Simulation summary

Within r2SCAN, LaZnGa₃ (I4mm) is found to have an average volume per atom of 20 Å³/atom.